Simulation summary

Formula; Symmetry; Functional; Ead (intact H2O, r2SCAN) [eV]
Co6Ge2B (011); No. 38; DFT (r2SCAN); -0.57
HfZr2C3 (10-12); No. 164; DFT (r2SCAN); -0.70
YCoIn5 (112); No. 123; DFT (r2SCAN); -0.88
LiMnZn6 (112); No. 123; DFT (r2SCAN); -0.56